r²SCAN + T-matrix and Boltzmann transport run on 4H-SiC, F_i, 4H phase, 1 × 10^20 cm^-3 of defects with charge -1, ignoring phonon scattering by free carriers (remark: this method missed its lab check on dopants that give free carriers; the defect's scattering is probably a little low) finished: lattice thermal conductivity at 300 K (perpendicular to c) = 312 W/(m K), lattice thermal conductivity at 300 K (along c) = 267 W/(m K)